Computed values

| Crystal | Case | Method | Remark | Quadrupole coupling C_Q of ¹⁷O [MHz] |
|---|---|---|---|---|
| amorphous InGaZnO4 (cooled at 3 K/ps) | O atom (bonded to 3 In and 1 Ga; 2.88 Å from the defect) at an O vacancy holding one H (charge -1; as H on metal; the missing O was bonded to 3 Ga; nearest metals Ga at 1.9 Å, Ga at 2.4 Å, Ga at 2.5 Å, Ga at 2.7 Å and Zn at 3.4 Å) | HSE06 on r2SCAN geometries | such values missed their lab check; a learned potential made the glass; it may ionize in a larger cell; metals trap two of the electrons, and in HSE06 such forms are almost never as stable as charge +1 | 2.31 |